Heusler FeCo2In (space group Fm-3m) (at 9 GPa) was studied in PET-OMat-S (machine-learned potential), where its frequency of the lowest Γ-point optical mode (negative values denote imaginary frequencies) equals 193.1 cm⁻¹.

trigonal MgSnN₂ (space group No. 156) ((0001) biaxial strain, ε = -2%) was studied in DFT-PBE (remark: without LO-TO splitting), where its highest Γ-point phonon frequency equals 655 cm⁻¹.

ZrNbN2 (space group P4/mmm) (-3% uniaxial strain along [110], other dimensions held) was studied in DFT-PBE (remark: doubtful), where its elastic strain energy equals 21.20 meV/atom.

Within DFT-PBEsol, rhombohedral NaCu₃O₂ (space group No. 166) (pressure: 5 GPa) is found to have an a of 5.928 angstrom, a cell length c of 7.989 angstrom, a density of 5.033 g/cm^3, a mean nearest-neighbour distance of 1.850 angstrom, a shortest Na–X distance (X in the first shell) of 2.117 angstrom and a maximum first-shell Na–neighbour separation r_max of 2.117 angstrom.

PbSnS2 (space group P21/c) was studied in DFT (LDA), where its volume equals 23.8 Å3/atom.

SrBaOsO4 (space group I4mm) was studied in MACE-MPA-0 (machine-learned potential), where its shear modulus (VRH average) equals 37.85 GPa, its Young's modulus (Voigt–Reuss–Hill average) equals 102.5 GPa, its second-order elastic constant C11 equals 149.6 GPa, its second-order elastic constant C12 equals 111.6 GPa, its second-order elastic constant C13 equals 83.17 GPa and its second-order elastic constant C33 equals 201.7 GPa.

A two-dimensional (2D) nanosheet of MoSe₂ (ε_biax = +0.5% in plane) was studied in DFT-PBE (remark: without LO-TO splitting), where its highest Γ-point phonon frequency equals 342 cm⁻¹.

Within DFT-PBEsol, tetragonal CaZrO₂S (space group No. 123) (remark: doubtful) is found to have a directionally averaged hole effective mass (harmonic mean) of 1.601 m0.

Within DFT-PBE, trigonal ordered In₀.₅Al₀.₅P (space group No. 156) is found to have a volume of 23.5 Å3/atom.

Within rev-vdW-DF2, trigonal PbBrI (space group No. 156) ((0001) biaxial strain, ε = -0.8%) is found to have an out-of-plane strain normal to (0001) of 0.868 %.

tetragonal Fe₃Co₂Ni (space group No. 123) ((100) biaxial strain, ε = -1%) was studied in EAM (force field), where its elastic strain energy equals 0.698 meV/atom and its mean in-plane stress σ∥ (positive = tensile) equals -0.961 GPa.

Within DFT (LDA), hexagonal Ag₃In (space group No. 187) is found to have a calculated band-gap energy of 0.00 eV.

Within RPBE, cubic Li (space group No. 229) is found to have a calculated band-gap energy of 0.00 eV. In experiments on it, the band gap is 0 eV (bcc, a metal, no gap).

Within PET-OMat-S (machine-learned potential), rhombohedral Fe₃PtNi₃ (space group No. 160) (under biaxial strain of +2.4% in the (0001) plane, other dimensions fixed) is found to have an elastic strain energy of 17.42 meV/atom and a mean in-plane stress σ∥ (positive = tensile) of 8.990 GPa.

trigonal MoSeTe (space group No. 164) ((0001) biaxial strain, ε = +1%) was studied in PET-OMAD-S+D3(BJ) (machine-learned potential), where its volume equals 21.0 Å3/atom.

tetragonal BaSrTiSnO₆ (space group No. 99) was studied in SevenNet-l3i5+D3(BJ) (machine-learned potential), where its volume equals 13.2 Å3/atom.